formula; system; method; remark; result
reaction Al(CH3CH(CH2)CH3)Br2* → Al(CH3CH(CH2)CH3)Br* + Br* on Al-terminated D023-ZrAl3(110); -; RPBE//rev-vdW-DF2; -; "activation barrier from the adsorbed reactant 0.01 eV; energy of the transition state relative to the gas-phase reactant -0.96 eV"
CCCHCHO(ads) → CCCHCO(ads) + H(ads) on the Rh(100) surface; -; optB88-vdW//rev-vdW-DF2; the same calculation in rev-vdW-DF2 missed its lab check; activation barrier from the adsorbed reactant 0.70 eV
elementary step SiH₃Cl* → SiH₂Cl* + H* on the Pt-precovered (17.7 per nm²) Si-terminated PtSi(011) surface, axes b < a < c; 1.58 nm² cell; r2SCAN+rVV10//rev-vdW-DF2; "the same calculation in rev-vdW-DF2 missed its lab check on clean surfaces' barriers; an adsorbed state may be short-lived; it may split as it lands; the path may rise further; only an estimate, as no saddle converged; further bonds break past the saddle; the top lies below the separated reactants or products"; activation barrier from the adsorbed reactant -0.10 eV
Al(CH₃)F* → Al(CH₃)* + F* on Al/Rh-terminated RhAl(110) with 6.9 Al(CH₃) per nm² already adsorbed; 1.01 nm² cell; r2SCAN+rVV10//rev-vdW-DF2; "the same calculation in rev-vdW-DF2 missed its lab check on clean surfaces' barriers; the layer rearranges into a higher form than its reference, and a lower one may exist; an adsorbed state may be short-lived; the saddle has no imaginary mode on a rigid slab; the surface itself rearranges"; activation barrier from the adsorbed reactant 1.80 eV